DFT results

## BiAlPAs (Cc, no. 9)
PBEsol results
formation energy: -0.09 eV atom⁻¹